Computed values

formula, space group, theory, remark, net spin moment [Bohr magnetons per atom]
DyNiSn4, "Cmmm, no. 65", r²SCAN, 4f moments left out, 0.00